Calculated properties

When the (010) surface of Mg8Au3Sn2 (Cmmm) (13.7 Å film) is calculated with GGA-PBEsol, the electron work function is 4.40 eV.

We ran HSE on a (11-20)-oriented surface of Au (10.3 Å thin film) (remark: doubtful: it includes the strain energy of another functional's geometry) and found that its γ_surf is 0.99 J/m2. Experiment gives Au (Fm-3m) a mean surface energy of 1.39 J/m² (at melting point).